First-principles data

Formula & Symmetry & Case & experiment & Functional & Result \\
\hline
Cu2WO5 & C2/m & - & - & r2SCAN & average frequency weighted by the Cu partial VDOS 190 cm⁻¹; average frequency weighted by the W partial VDOS 193 cm⁻¹; average frequency weighted by the O partial VDOS 448 cm⁻¹ \\
BaMg2Ti2O7 & Imm2 & holes & - & r2SCAN+SOC & Seebeck coefficient at 900 K and a carrier concentration of 1e+18 cm⁻³ 763 μV K⁻¹; Seebeck coefficient at 900 K and a carrier concentration of 1e+19 cm⁻³ 565 μV K⁻¹; Seebeck coefficient at 900 K and a carrier concentration of 1e+20 cm⁻³ 367 μV K⁻¹; Seebeck coefficient at 900 K and a carrier concentration of 1e+21 cm⁻³ 171 μV K⁻¹ \\
Ba$_{2}$FeO$_{3}$F & P4/nmm & T = 600 K & - & r2SCAN+U & κ$_{lat}$ (a axis) 2.6 W m⁻¹ K⁻¹; lattice contribution to the b-axis thermal conductivity 2.6 W m⁻¹ K⁻¹; κ$_{L}$ along c 1.2 W m⁻¹ K⁻¹ \\
VW$_{4}$Se$_{10}$ & R3m & T = 600 K & - & r2SCAN+rVV10 & lattice thermal conductivity 18 W m⁻¹ K⁻¹; k$_{L}$ (no isotope scattering) 19 W m⁻¹ K⁻¹; polycrystalline lattice thermal conductivity (100 nm grain size) 9.8 W m⁻¹ K⁻¹; lattice contribution to the thermal diffusivity 9.0 mm²/s; heat capacity at constant volume (C$_{v}$) 1.97 MJ/(m³ K); C$_{v}$-weighted anharmonic phonon linewidth as % of frequency 0.75 \\
Li$_{3}$Y$_{3}$HfS$_{8}$ & R$\bar{3}$m & - & - & r2SCAN & square root of the c-axis mean-square displacement (MSD) of Li at 298 K 0.166 Å; r.m.s. amplitude of thermal vibration of Li transverse to the c-axis at T = 298 K 0.197 Å; square root of the c-axis mean-square displacement (MSD) of Y at 298 K 0.114 Å; r.m.s. amplitude of thermal vibration of Y transverse to the c-axis at T = 298 K 0.081 Å; square root of the c-axis mean-square displacement (MSD) of Hf at 298 K 0.104 Å; r.m.s. amplitude of thermal vibration of Hf transverse to the c-axis at T = 298 K 0.082 Å \\
ZnIr$_{2}$Te$_{4}$ & Fd$\bar{3}$m & T = 300 K & - & r2SCAN+rVV10 & median heat-carrier MFP 190 nm; median v$_{g}$ of heat-carrying phonons 2.0 km s⁻¹; median phonon lifetime (heat-carrying modes) 83 ps \\
Ag2SO4 & I-42m & - & Ag2SO4 (Fddd): refractive index = 1.758 & r2SCAN & ordinary refractive index 1.761; n (E ∥ c) 1.779 \\
distorted antiperovskite Ca$_{3}$AsN & - & - & - & r2SCAN & maximum phonon frequency 502 cm⁻¹; ⟨ω$_{ph}$⟩ 214 cm⁻¹; Θ$_{D}$ from the first moment of the phonon DOS 410 K; largest phonon band gap 0 cm⁻¹; zero-point energy (ZPE) 39.7 meV/atom; specific heat c$_{v}$ at 298 K 0.535 J/g·K \\
BaCuP$_{2}$O$_{7}$ & P$\bar{1}$ & - & - & HSE06 & high-frequency dielectric constant 2.87; index of refraction (n) 1.69; n$_{max}$ − n$_{min}$ 0.112; below-gap reflectance 0.066; electronic contribution to the polarizability 13.1 Å³ per formula unit \\
MnTiTeO6 & P-31c & at 600 K & - & r2SCAN+U & κ$_{lat}$ (a axis) 3.2 W m⁻¹ K⁻¹; lattice contribution to the b-axis thermal conductivity 3.2 W m⁻¹ K⁻¹; κ$_{L}$ along c 2.1 W m⁻¹ K⁻¹ \\
rhombohedral BaCeO$_{3}$ & - & holes & - & r2SCAN+SOC & Seebeck coefficient at 600 K and a carrier concentration of 1e+18 cm⁻³ 687 μV K⁻¹; Seebeck coefficient at 600 K and a carrier concentration of 1e+19 cm⁻³ 490 μV K⁻¹; Seebeck coefficient at 600 K and a carrier concentration of 1e+20 cm⁻³ 302 μV K⁻¹; Seebeck coefficient at 600 K and a carrier concentration of 1e+21 cm⁻³ 159 μV K⁻¹ \\
Ca$_{2}$InNbO$_{6}$ & P2$_{1}$/c & free carriers (electrons) & - & r2SCAN+SOC & Seebeck coefficient at 900 K and a carrier concentration of 1e+18 cm⁻³ -728 μV K⁻¹; Seebeck coefficient at 900 K and a carrier concentration of 1e+19 cm⁻³ -530 μV K⁻¹; Seebeck coefficient at 900 K and a carrier concentration of 1e+20 cm⁻³ -334 μV K⁻¹; Seebeck coefficient at 900 K and a carrier concentration of 1e+21 cm⁻³ -156 μV K⁻¹ \\
Hf2N2Se & P-3m1 & - & - & r2SCAN & average frequency weighted by the Hf partial VDOS 151 cm⁻¹; average frequency weighted by the N partial VDOS 551 cm⁻¹; average frequency weighted by the Se partial VDOS 148 cm⁻¹ \\
MgSiF$_{6}$ & R$\bar{3}$ & free carriers (electrons) & - & HSE06+SOC & maximum power factor divided by relaxation time at room temperature 3.1 ×10¹⁰ W/(m K² s); maximum power factor divided by relaxation time at 600 K 8.8 ×10¹⁰ W/(m K² s); maximum power factor divided by relaxation time at 900 K 16 ×10¹⁰ W/(m K² s) \\
AlPSe & C2/m & T = 300 K & - & r2SCAN+rVV10 & third-order anharmonic force in classically sampled thermal configurations as a percent of the harmonic force 16; four-phonon percentage of the total scattering rate of heat-carrying phonons 9; wave-like tunneling share of κ$_{L}$ in percent 0.00 \\
Li$_{2}$PdP$_{2}$O$_{7}$ & Imma & - & - & r2SCAN & vibrational free energy at 50 K 92 meV/atom; vibrational free energy at 100 K 91 meV/atom; vibrational free energy at 200 K 84 meV/atom; vibrational free energy at 298 K 71 meV/atom; vibrational free energy at 600 K 0.0 meV/atom; vibrational free energy at 1000 K -145 meV/atom \\